Computed values

Task: estimate the r²SCAN+rVV10 result for the reaction Ru(acac)2* + H2 → RuH(acac)* + Hacac on amorphous Ta2O5 with 4.7 OH per nm², carrying the product of O-H* + Ru(acac)3 → O-Ru(acac)2* + Hacac (1.27 nm² cell) (remark: not checked against measurements; one patch of a glass that a learned potential made; the slab has a lower form).
Answer: energy of desorption of the volatile product 0.70 eV